Simulation summary

With r2SCAN meta-GGA, we obtain for a Fᵢ center in niobium nitride Nb₂N (No. 162) (other low-energy F position, 6 Nb + 2 N coordination, distance to nearest ideal Nb site 2.17 Å) a d_min(F-Nb) of 2.30 angstrom and a d_min(F-N) of 2.55 angstrom.